{"formula": "pristine (101) facet of anatase TiO2", "case": "surface Ti atom (bonded to 5 O, and to S of the adsorbate; 0.7 Å below the adsorbate-free surface's top heavy atom) beside intact adsorbed EtSH, coverage 0.86 × 10¹⁴ cm⁻²", "xc": "HSE06 ΔSCF on r2SCAN+rVV10 geometries", "remark": "its lab check passed, but had no case like this; less sure for a transition metal in a compound", "Ti 2p3/2 CLS relative to the substrate component [eV]": -0.18}
{"formula": "clean TiN(100)", "case": "surface Ti atom (bonded to 5 N, and to I of the adsorbate; 0.1 Å below the adsorbate-free surface's top heavy atom; one of 2 alike) beside the adsorbed product of the step SiH2I2 → SiH2I* + I*, coverage 0.86 × 10¹⁴ cm⁻²", "xc": "RPBE ΔSCF on r2SCAN+rVV10 geometries", "remark": "its lab check passed, but had no case like this; the program warned about the relaxation's electronic state; the product may have lower forms", "Ti 2p3/2 CLS relative to the substrate component [eV]": 0.17}
{"formula": "bare C54-phase TiSi2(001)", "case": "surface Ti atom (bonded to 7 Si, and to 5 C of the adsorbate; 0.5 Å above the adsorbate-free surface's top heavy atom) beside reacted HfCp(NMe2)3 (split into C6H18HfN3 (on Si and Ti) and C5H5 (on Ti)), coverage 0.64 × 10¹⁴ cm⁻²", "xc": "PBEsol ΔSCF on r2SCAN+rVV10 geometries", "remark": "its lab check passed, but had no case like this; the thin slab distorts; the surface is metastable, as it has a lower form; other products may be lower", "Ti 2p3/2 CLS relative to the substrate component [eV]": 0.80}